Task: estimate the r2SCAN result for the (111) coherent twin boundary in cadmium(II) selenide [F-43m] (rotation-type twin).
Answer: expansion normal to the fault 0.002 Å and step in an electron's potential energy across the fault (going towards the cation face) 0.026 eV